Calculated properties

MACE-MPA-0 (machine-learned potential) gives ScInO3 (R32) a bulk modulus of 160 GPa.
SevenNet-0 (machine-learned potential) gives KMg$_4$AsO$_3$ (P$\bar{6}$m2, no. 187) a bulk modulus of 47 GPa.
DFT (LDA) predicts that ordered AlAs$_{0.5}$Sb$_{0.5}$ (R3m, no. 160) has a bulk modulus of 64 GPa.
DFT-PBEsol gives CaYAsS (P4/mmm, no. 123) a bulk modulus of 72 GPa.
MACE-MPA-0+D3(BJ) (machine-learned potential) gives Mg$_6$TeSeO$_{12}$ (R$\bar{3}$, no. 148) a bulk modulus of 140 GPa.
PET-MAD-S 1.6 (machine-learned potential) predicts that Al$_5$Sb$_2$PAs$_2$ (Cm, no. 8) has a bulk modulus of 61 GPa.
DFT (LDA) gives Sn$_3$ZnO$_4$ (Pmm2, no. 25) a bulk modulus of 36 GPa.
PET-OMat-S (machine-learned potential) gives Zn$_2$Cd$_3$S$_3$Se$_2$ (Cm, no. 8) a bulk modulus of 54 GPa.
MACE-MPA-0 (machine-learned potential) predicts that YCo$_3$Ni$_2$ (Cmmm, no. 65) has a bulk modulus of 142 GPa.
EAM (force field) predicts that FeCo$_2$Ni$_3$Pd$_2$ (Pm, no. 6) has a bulk modulus of 154 GPa.
DFT-PBE predicts that diamond-cubic Ge (Fd-3m) has a bulk modulus of 60 GPa. Experiment gives it a bulk modulus of 75 GPa (diamond, 300 K).
PET-OMAD-S (machine-learned potential) gives WSnTe$_3$Se (C2/m, no. 12) (remark: doubtful: it relaxed to a cell whose proportions differ from the given one's by over 8%) a bulk modulus of 21 GPa.
PET-OMat-S (machine-learned potential) gives NiPd$_3$SiGe$_3$ (Pm, no. 6) a bulk modulus of 128 GPa.
MACE-MPA-0 (machine-learned potential) gives Ba2Ti2S5O (I4/mmm) a bulk modulus of 77 GPa.
SevenNet-0 (machine-learned potential) predicts that Hf$_2$TiC$_3$ (Immm, no. 71) has a bulk modulus of 254 GPa.
PET-MAD-S 1.6 (machine-learned potential) gives SnGe$_3$Si$_4$C$_8$ (R3m, no. 160) a bulk modulus of 190 GPa.